Simulation summary

Compound & Symmetry & Case & Functional & Remark & Result \\
\hline
α-Hg$_{2}$MoO$_{4}$ & - & - & r2SCAN & - & bulk elastic modulus 60 GPa \\
Gd3Y13O24 & P1 & - & r2SCAN & the magnetic order is undecided & site magnetic moment (max.) 6.85 Bohr magnetons; magnetic polarization J 0.14 T; energetic preference for ferromagnetism over the lowest-lying alternative ordering -2 meV per magnetic atom \\
ordered Ga$_{1.5}$Al$_{0.5}$O$_{3}$ & Cm, No. 8 & - & r2SCAN & - & mass density 5.42 g/cm^3; energy relative to competing phases 5 meV per atom; cohesive energy 5.30 eV per atom \\
KCaAg8Au2 & Pmmm & (001) surface, another cut & PBEsol & - & vacuum work function 2.81 eV \\
As$_{4}$SiZn$_{3}$ & I$\bar{4}$2m, No. 121 & - & r2SCAN+rVV10, for the best-conducting or the mean polarisation & above a zero of ε1 at 2.03 eV that is too damped to count & ħω_p of the lowest plasmon (most conductive polarisation or polarisation average) 16.07 eV \\
FeBe2Si3 & I4cm & - & r2SCAN & - & mass density 3.65 g/cm^3; energy relative to competing phases 127 meV per atom; cohesive energy 4.40 eV per atom; N(E$_{F}$) 0.02 per eV per atom \\
AgAlGa & P3m1, No. 156 & - & r2SCAN & - & mass density 6.79 g/cm^3; energy relative to competing phases 35 meV per atom; cohesive energy 3.09 eV per atom; N(E$_{F}$) 0.25 per eV per atom \\
O$_{3}$TiZr$_{2}$ & P$\bar{6}$2m, No. 189 & - & r2SCAN+U & - & energetic preference for ferromagnetism over the lowest-lying alternative ordering -86 meV per magnetic atom \\
OsP$_{3}$Ru$_{2}$Ti$_{3}$ & Cm, No. 8 & - & r2SCAN+rVV10 & - & bulk elastic modulus 243 GPa \\
H$_{2}$I$_{4}$Zn$_{3}$ & Fdd2, No. 43 & - & HSE06 & - & theoretical band-gap energy 4.35 eV \\
Ba3Bi4O12 & Im-3m & wavelength: 633, thickness: 10 & PBEsol, from the optical spectrum & - & conduction-electron plasma energy 2.93 eV \\
Ba$_{3}$NbO$_{6}$ & P1, No. 1 & - & HSE06 & - & theoretical lowest direct bandgap 2.41 eV; bandgap calculated with spin–orbit coupling (SOC) 2.38 eV \\